{"formula": "SrCaPt3Zn", "sg": "R3m", "xc": "BEEF-vdW", "remark": "without LO-TO splitting", "ω_max(Γ) [cm^-1]": 203}
{"formula": "Ti2AgAl3", "sg": "R-3m", "xc": "PBEsol+SOC", "DOS near EF (about ±0.2 eV) [states/eV per atom]": 0.929, "highest spin magnetic moment among all atomic sites [Bohr magnetons]": 0.307, "maximum on-site orbital magnetic moment (absolute value) [Bohr magnetons]": 0.003}
{"formula": "CoAgTe4", "sg": "P2/m", "case": "at 0.5 GPa", "xc": "r2SCAN", "remark": "without LO-TO splitting", "ω_max(Γ) [cm^-1]": 239}
{"formula": "Al2Zr2Zn", "sg": "I4/mmm", "xc": "PBEsol", "remark": "without LO-TO splitting", "ω_max(Γ) [cm^-1]": 310}
{"formula": "Hf2Se3Te", "sg": "P3m1", "xc": "rVV10", "elastic stiffness constant C33 [GPa]": 42.85, "elastic stiffness constant C44 [GPa]": 11.17, "ν_VRH": 0.238}
{"formula": "MgHg3O4", "sg": "P-43m", "xc": "MACE-MPA-0 (machine-learned potential)", "remark": "doubtful: the cell is unstable against strain in DFT", "compression modulus [GPa]": 91}
{"formula": "TaNb2Mo2Rh", "sg": "I4mm", "xc": "r2SCAN", "DOS near EF (about ±0.4 eV) [states/eV per atom]": 0.648, "highest Γ-point phonon frequency of the simulation cell [cm^-1]": 264.2, "enthalpy of mixing ΔH_mix from the P4/mmm end members Ta3Mo2Rh and Nb3Mo2Rh [meV/atom]": 0.473}
{"formula": "TaCuNi", "sg": "P63/mmc", "xc": "HSE06", "remark": "without LO-TO splitting", "ω_max(Γ) [cm^-1]": 242}